First-principles data

1. CsCl-type LiPd: r²SCAN formation energy -0.4 eV/atom
2. Cu-Ag compound Cu₃Ag [#129]: BEEF-vdW formation energy 0.1 eV/atom
3. iridium tungsten nitride Ir₇WN₁₆ [#1]: r²SCAN formation energy 0.3 eV/atom
4. lithium titanium niobium oxide LiTiNbO₅ [#62]: r²SCAN formation energy -3.0 eV/atom
5. PbCu₂TeSe₂ [#44]: r²SCAN formation energy -0.2 eV/atom
6. Ba-Pd-Ag compound BaPd₃Ag₂ [#65]: r²SCAN formation energy -0.4 eV/atom
7. TiO [P-62m]: r²SCAN formation energy -2.8 eV/atom; vs expt.: TiO (cubic, Fm-3m): formation enthalpy -519.7 kJ/mol (298 K)
8. Sm3AgN [Pm-3m]: r²SCAN formation energy -0.7 eV/atom
9. Y7ScTa24N48 [Cm]: r2SCANh formation energy -1.4 eV/atom
10. Hf-Sn compound Hf₅Sn₂ [#164]: r²SCAN formation energy -0.3 eV/atom
11. Ta₅Si₃B [#193]: r²SCAN formation energy -0.7 eV/atom
12. PbHf24Ge7O64 [P-42m]: r²SCAN formation energy -3.3 eV/atom
13. Ho-Ni-Bi compound Ho₅NiBi₂ [#62]: r2SCAN+rVV10 formation energy -0.7 eV/atom
14. ordered Mg₀.₇₅Zn₀.₂₅Te [#121]: r²SCAN formation energy -0.9 eV/atom
15. Mg2SnSiP4 [I-4]: r2SCAN+rVV10 formation energy -0.5 eV/atom
16. Mg₂In₂Te₂Se₃ [#164]: r2SCAN+rVV10 formation energy -0.9 eV/atom